Within r²SCAN, Fe3CrV2Si2 in Pn-3m is found to have a ΔHf of -0.33 eV per atom.
W3Mn2C in P4132 was studied in r²SCAN, where its ΔHf equals 0.02 eV per atom.
Y5C3P in C2/m was studied in r²SCAN, where its ΔHf equals -0.72 eV per atom.
HfSc2MnSe6 in P-31c was studied in r²SCAN+rVV10, where its ΔHf equals -1.63 eV per atom.
Within r²SCAN+U, IrFeNa2O6 in R3 is found to have a ΔHf of -1.33 eV per atom.
Within r²SCAN, TaCa2N3 in Cmc21 (no spin) is found to have a ΔHf of -1.48 eV per atom.
Within r²SCANh, LiCaFeN2 in P3m1 is found to have a ΔHf of -0.68 eV per atom.
Within r²SCAN+rVV10, Bi2WO7 in C2 is found to have a ΔHf of -1.67 eV per atom.
PNO5 in I-4 was studied in r²SCAN+rVV10, where its ΔHf equals -1.13 eV per atom.
In2MgSiN4 in P42/nnm was studied in r²SCAN, where its ΔHf equals -0.43 eV per atom.
Fe4ErP2 in P42/mnm was studied in r²SCAN, where its ΔHf equals -0.65 eV per atom.
Within r²SCAN, CrAu7Bi in Pm is found to have a ΔHf of -0.03 eV per atom.
Within r²SCAN, Y3B in P6322 is found to have a ΔHf of -0.03 eV per atom.
Ga3InSe6 in P31 was studied in r²SCAN+rVV10, where its ΔHf equals -0.68 eV per atom.
WZn2O5 in C2/c was studied in r²SCAN, where its ΔHf equals -1.99 eV per atom.
Cr2SnSe5 in Pca21 was studied in r²SCAN+rVV10, where its ΔHf equals -0.67 eV per atom.
Within r²SCANh, Y2O2(O2) in P21/c is found to have a ΔHf of -3.19 eV per atom.
Within HSE, β-TaON in P21/c is found to have a ΔHf of -2.03 eV per atom.
V2Ba3O7 in P21/c was studied in r²SCAN, where its ΔHf equals -2.96 eV per atom.
Within r²SCAN, VHfMg2 in P4/nmm is found to have a ΔHf of 0.01 eV per atom.
Within r²SCAN, Si3BN5 in P3 is found to have a ΔHf of -1.24 eV per atom.
Within r²SCAN+U, MoCoNi2O6 in Pc is found to have a ΔHf of -1.49 eV per atom.
Within r²SCAN, TaInN in Ima2 is found to have a ΔHf of -0.82 eV per atom.
Within r²SCAN, Ti2CaTe5 in Cm is found to have a ΔHf of -1.06 eV per atom.